With r²SCAN+rVV10, we obtain for the reaction Si-Si + H2S → Si-SH + H-Si of one molecule with one Si-Si bond in a-SiC:H (42 at.% H, Si<sub>40</sub>C<sub>44</sub>H<sub>60</sub>) (at one 2.4 Å bond selected for low transition-state energy, attacked Si coordinated by 3 C and 1 Si, leaving Si by 3 C and 1 Si, its other bonds at 96°, 101° and 118° to the breaking bond) (remark: the glass is a bond-switching model; other bonds change too) a ZPE correction to the TS energy (relative to the gas-phase molecule and the empty glass) of -0.01 eV and a zero-point contribution to the energy of reaction (referenced to the isolated molecule and pristine glass) of 0.09 eV.